Simulation summary

Q: What does PW91 give for the (11-20) surface of FeCoNi (P3m1) (6.3 Å film) (remark: doubtful: it includes the strain energy of another functional's geometry)?
A: The E_surf is 2.5 J/m^2.